According to HSE06 on r2SCAN geometries, an O atom (bonded to 1 In and 2 Ga; 3.05 Å from the defect) at interstitial H (charge -1; as H on metal; nearest metals Ga at 1.6 Å, Zn at 1.7 Å, Ga at 3.1 Å, Ga at 3.1 Å and Ga at 3.1 Å) in amorphous InGaZnO4 of low density (5.53 g/cm³) (remark: such values missed their lab check; a learned potential made the glass; usually not the lowest form at this charge) has a quadrupole coupling C_Q of ¹⁷O of 5.84 MHz.